Simulation summary

isolated slab with 8 metal-atom layers built from bulk P42/nmc HfO₂ in the (001) orientation, hkl in the 3.6 × 3.6 × 5.2 Å cell setting, 2 H₂O/25 Å² adsorbed on each face by LDA on r2SCAN+rVV10 geometries (remark: the same calculation in r2SCAN+rVV10 missed its lab check; it may have no barrier to the lower form; only metastable) → E_surf (mean of both faces, relative to the crystal and free H2O at 0 K) -0.3 J m-2, average adsorption energy E_ads per H₂O molecule, referenced to the clean slab (negative if favourable) -1.626 eV
free-standing Hf₀.₅Zr₀.₅O₂ slab (parent phase: monoclinic P21/c, orientation: (1̄01), cation layers: 8), alternating Hf/Zr layers, coverage of 3 H₂O per 35 Å² surface cell on each side by PBEsol on r2SCAN+rVV10 geometries (remark: the same calculation in r2SCAN+rVV10 missed its lab check) → E_surf (mean of both faces, relative to the crystal and free H2O at 0 K) -0.4 J m-2, average adsorption energy E_ads per H₂O molecule, referenced to the clean slab (negative if favourable) -1.292 eV
free-standing ZrO₂ slab (parent phase: polar orthorhombic Pca21, orientation: (011), cation layers: 8), P along [001], double-sided H₂O adsorption (1 per face) with 1 H⁺ removed at P+ and re-adsorbed at P−, all per 38 Å² cell by r2SCAN+rVV10 (remark: not checked against measurements) → E_surf (mean of both faces, relative to the crystal and free H2O at 0 K) 1.0 J m-2, E − E_ref (ref.: bulk monoclinic P21/c with isolated H₂O at 0 K) 326.3 meV per cation, bulk energy of the parent phase with respect to monoclinic P21/c bulk 34.8 meV per cation